compound  case  method  remark  ground-state IAO charge of Si [e]
SiO2 on Si(001) under 1.5% biaxial tension  Si atom (bonded to 2 O at 1.68 to 1.86 Å and 2 Si at 2.38 Å; 4.7 Å from the defect's centre; 2.2 Å into the Si from the interface) at a Si vacancy (charge +2; 2.1 Å into the Si from the interface) in a stack  HSE06 hybrid DFT  one small model of the interface; atoms move off their sites  0.92